First-principles data

When one impact of a neutral 4 eV Xe atom on bare Pt(111) (incident at 45° from the normal, on a line that passes 1.34 Å from Pt at the top and 1.03 Å from Pt at the top, slab at 0 K, at the moment of the greatest force on the projectile) is calculated with DFT-r2SCAN (remark: not checked against measurements; one trajectory, not a mean), the P.E. w.r.t. the resting slab and a non-interacting projectile is 1.72 eV.

When one impact of a neutral 14 eV Ar atom on graphite(0001) slab (at peak projectile force in an impact at 60° to the surface normal on a slab at 0 K, incoming line at perpendicular distances of 1.42 and 1.17 Å from two uppermost C atoms) is calculated with RPBE on r²SCAN geometries (remark: not checked against measurements; one trajectory, not a mean), the P.E. w.r.t. the resting slab and a non-interacting projectile is 3.29 eV.

When one impact of a neutral 8 eV He atom on bare W(100) (incident along the normal, on a line that passes 1.36 Å from W at the top and 1.23 Å from W 1.5 Å below the top, slab at 0 K, at the moment of the greatest force on the projectile) is calculated with r²SCAN+rVV10 on r²SCAN geometries (remark: not checked against measurements; one trajectory, not a mean), the P.E. w.r.t. the resting slab and a non-interacting projectile is 6.34 eV.

When one impact of a neutral 35 eV Ar atom on bare Si(100), with buckled dimers (p(2×2)) (incident along the normal, on a line that passes 1.79 Å from Si at the top and 0.84 Å from Si 1.4 Å below the top, slab at 0 K, at the moment of the greatest force on the projectile) is calculated with RPBE on r²SCAN geometries (remark: not checked against measurements; one trajectory, not a mean), the P.E. w.r.t. the resting slab and a non-interacting projectile is 12.15 eV.

When one impact of a neutral 5 eV F atom on clean (-111) surface of monoclinic HfO2 (incident along the normal, aimed at a point 0.1 Å from the highest Hf atom, on a line that passes 1.69 Å from O at the top and 0.10 Å from Hf 0.9 Å below the top, slab at 0 K, at the moment of the greatest force on the projectile) is calculated with DFT-r2SCAN (remark: not checked against measurements; one trajectory, not a mean), the P.E. w.r.t. the resting slab and a non-interacting projectile is 4.04 eV.